Formula  Space group  Theory  Result
Sr₄Pt₃Ge  Pmm2, no. 25  DFT (r2SCAN)  electronic density of states N(E_F) with SO coupling 0.43 per eV per atom
HfIrGe  Pnma, no. 62  DFT (r2SCAN)  electronic density of states N(E_F) with SO coupling 0.57 per eV per atom
MgTaPd₆  P4/mmm, no. 123  DFT (r2SCAN)  electronic density of states N(E_F) with SO coupling 0.30 per eV per atom
Ce4Pa3UN8  R-3m  DFT (r2SCAN)  electronic density of states N(E_F) with SO coupling 0.69 per eV per atom
HfZrCSe  P6̄m2, no. 187  DFT (r2SCAN)  electronic density of states N(E_F) with SO coupling 0.16 per eV per atom
RuSb4  C2/c  r2SCAN+rVV10  electronic density of states N(E_F) with SO coupling 0.04 per eV per atom
Lu₅Sn₃O  I4/mcm, no. 140  DFT (r2SCAN)  electronic density of states N(E_F) with SO coupling 0.40 per eV per atom
Ta₄IrC₂  Cmcm, no. 63  DFT (r2SCAN)  electronic density of states N(E_F) with SO coupling 0.49 per eV per atom; E_coh (SOC) 8.04 eV/atom